Computed values

SrPt4Ga2 [P42/mnm] by r2SCAN meta-GGA → EFG V$_{zz}$ (Pt) -13.1 ×10²¹ V/m², asymmetry parameter of the electric field gradient at Pt 0.44
Ta2IrAu [P4/mmm] by r2SCAN meta-GGA → EFG V$_{zz}$ (Ta) 5.72 ×10²¹ V/m², Ta quadrupolar coupling constant C$_Q$ (absolute value) 439 MHz, max. NQR freq. (Ta) 94.0 MHz, EFG V$_{zz}$ (Ir) -7.08 ×10²¹ V/m², asymmetry parameter of the electric field gradient at Ir 0.00